DFT results

| Crystal | Space group | System | Functional | Remark | Result |
|---|---|---|---|---|---|
| Mg3IrZn8 | P3m1 | neutral Zn-on-Mg antisite (next to 1 Ir, 3 Mg and 12 Zn), 36-atom cell | DFT (r2SCAN) | - | DOS near EF (about ±0.4 eV) 0.259 states/eV per atom |
| CaRuFeSi2 | I-4m2 | - | hybrid DFT (HSE06) | - | DOS near EF (about ±0.4 eV) 0.331 states/eV per atom |
| Zr5Ga2Sb | Fmmm, orthorhombic | - | DFT (r2SCAN) | - | DOS near EF (about ±0.4 eV) 1.055 states/eV per atom |
| ordered PtS0.5Se1.5 | P3m1, trigonal | neutral interstitial hydrogen (H_i), 24 atoms/cell | MS2 | - | DOS near EF (about ±0.4 eV) 0.176 states/eV per atom |
| BaCu3O4 | Cmmm, orthorhombic | - | DFT (r2SCAN) | doubtful | DOS near EF (about ±0.4 eV) 0.368 states/eV per atom; DOS spin polarization near EF -1.03 % |
| NbIrNi4 | F-43m, cubic | neutral iridium monovacancy (VIr), 24 atoms/cell | r²SCAN+rVV10 | - | DOS near EF (about ±0.4 eV) 0.985 states/eV per atom |
| L12 TaCo3 | Pm-3m | Pd substituting for Ta, 1 in 8 | DFT (LDA) | - | DOS near EF (about ±0.4 eV) 1.351 states/eV per atom; total magnetic moment per cell 0.015 μB; largest local spin magnetic moment μ_spin 0.001 μB |
| Zr2Pt2SSe7 | P3m1, trigonal | bismuth dopant on a selenium site (BiSe) (site 3 of 7), 1 in every 21 substituted | optB88-vdW | - | DOS near EF (about ±0.4 eV) 0.261 states/eV per atom |
| Mg9Si5 | P6_3/m, hexagonal | - | optPBE-vdW | - | DOS near EF (about ±0.4 eV) 0.106 states/eV per atom |
| ZrNbTe4 | P-3m1, trigonal | vanadium dopant on a niobium site, 1 in every 4 substituted | hybrid DFT (HSE06) | - | DOS near EF (about ±0.4 eV) 0.264 states/eV per atom; DOS spin polarization near EF 0.81 %; total magnetic moment per cell 3.099 μB; largest local spin magnetic moment μ_spin 2.523 μB |
| SbP3 | R3m | - | BEEF-vdW | - | DOS near EF (about ±0.4 eV) 0.198 states/eV per atom |
| CaLa2Pd2 | P4/mbm, tetragonal | - | DFT (r2SCAN) | - | DOS near EF (about ±0.4 eV) 0.847 states/eV per atom |